Computed values

| crystal | space group | method | compression modulus [GPa] |
|---|---|---|---|
| TlAlNP | Pmc2_1 | PBEsol | 95 |